DFT results

| formula | symmetry | system | method | remark | result | measured |
|---|---|---|---|---|---|---|
| MoGa$_{2}$B$_{2}$ | Imm2, No. 44 | - | PET-MAD-S 1.6 (machine-learned potential) | - | formation energy 0.16 eV/atom | - |
| ZrHf$_{3}$O$_{8}$ | C222, No. 21 | - | GGA-PBE | doubtful | hole mass (harmonic mean over directions) 1.116 m_e | - |
| Nb$_{2}$AsP | Pc, No. 7 | - | GGA-PBEsol | - | volume 16.3 Å³/atom | - |
| Ti$_{2}$Ta$_{2}$NbRu$_{5}$ | P4/mmm, No. 123 | - | SevenNet-0 (machine-learned potential) | - | elastic constant C44 36.29 GPa; Poisson's ratio (Hill average) 0.432; longitudinal speed of sound in a polycrystal 4.917 km/s; transverse speed of sound in a polycrystal 1.702 km/s; elastic Debye temperature 230.8 K | - |
| B2 lithium auride | - | ε$_{biax}$ = +2% in the (111) plane | r²SCAN | - | density of states within about 0.2 eV of the Fermi level 0.217 states/eV per atom; mean Fermi velocity 11.65 10⁵ m/s; energy relative to the unstrained cell 3.672 meV/atom; mean in-plane stress, positive in tension 2.486 GPa | - |
| CdHgZn2S4 | Cm | - | PET-MAD-S 1.6 (machine-learned potential) | - | formation energy -0.74 eV/atom | - |
| Ba3ZrTi2O9 | Pmm2 | +3.38% shear strain between [010] and [100] | HSEsol | doubtful: the cell may not be fully relaxed | theoretical band gap 3.51 eV | - |
| GaAlNSb | P3m1, No. 156 | - | GGA-PBE | - | density of states within about 0.2 eV of the Fermi level 0.242 states/eV per atom | - |
| wurtzite magnesia | P6$_{3}$mc, No. 186 | - | PBE0@PBE | - | theoretical band gap 5.78 eV | MgO (Fm-3m): band gap = 7.6 eV |
| InBNP | P-6m2, No. 187 | - | PBE+D3(BJ) | - | formation energy 0.40 eV/atom | - |
| rocksalt silver(I) chloride | - | initial space group P21/m | r²SCAN | - | static dielectric constant 10.9 | static permittivity = 11.2 (298 K) |
| GaAl$_{2}$P$_{3}$ | P3m1, No. 156 | ε$_{biax}$ = -0.5% in the (11-20) plane | GGA-PBEsol | - | lattice constant a 3.850 Å; lattice constant c 9.409 Å; density 2.966 g/cm³; mean distance to the nearest neighbour 2.355 Å; shortest distance from P to its first shell of neighbours 2.352 Å; longest distance from P to its first shell of neighbours 2.363 Å | - |
| In$_{2}$PSb | P3m1, No. 156 | +1% biaxial strain parallel to (11-20), zero out-of-plane strain | MACE-MPA-0 (machine-learned potential) | - | energy relative to the unstrained cell 2.194 meV/atom; mean in-plane stress, positive in tension 1.106 GPa | - |
| SnZnSi2O6 | C2/c | +0.75% biaxial strain in the (100) plane | GGA-PBEsol | - | mean electron effective mass 1.05 m_e | - |
| hafnium titanate (HfTiO$_{4}$) | P-4m2, No. 115 | - | optB88-vdW | - | volume 10.6 Å³/atom | - |
| HfZr3O8 | Amm2 | -2% biaxial strain in the (001) plane | r²SCAN | - | theoretical band gap 4.83 eV | - |
| HfSi4C5 | R3m | - | PET-MAD-S 1.6 (machine-learned potential) | - | formation energy -0.22 eV/atom | - |
| FePtNi6 | Pmm2 | +2% biaxial strain in the (010) plane | GGA-PBEsol | - | net magnetic moment 0.85 μB/atom | - |
| rock-salt InN | Fm-3m | - | LAK | - | shear modulus (Hill average) 100.1 GPa; Young's modulus (Hill average) 251.3 GPa; elastic constant C11 267.5 GPa; elastic constant C12 123.2 GPa; elastic constant C44 124.6 GPa | - |
| MnP-type platinum monosilicide | - | - | GGA-PBE | - | lattice constant a 5.657 Å; lattice constant b 3.629 Å; lattice constant c 5.995 Å; density 12.04 g/cm³; mean distance to the nearest neighbour 2.438 Å; shortest distance from Pt to another atom 2.438 Å | a = 5.93 Å (oP8, on the paper's own axes), density = 12.4 g/cm³ (300 K) |
| FeMn | Pm-3m, No. 221 | under an applied pressure of 10 GPa | PET-OMat-S (machine-learned potential) | without LO-TO splitting | highest zone-center phonon frequency 288 cm-1 | - |
| Sr$_{2}$VSnS$_{6}$ | P-3m1, No. 164 | - | LAK | - | net magnetic moment 0.10 μB/atom | - |
| In2Ga4Se3S3 | - | sheet, +6% uniaxial strain along a shortest lattice vector, other dimensions held | GGA-PBEsol | - | mean distance to the nearest neighbour 2.424 Å; height between the outermost atoms 4.837 Å; longest distance from Ga to its first shell of neighbours 2.606 Å | - |
| moschelite (mercury(I) iodide) | I4/mmm, No. 139 | +1.5% [100] uniaxial strain, lateral dimensions fixed | DFT-LDA | - | energy relative to the unstrained cell 0.515 meV/atom; uniaxial stress, positive in tension 0.358 GPa | - |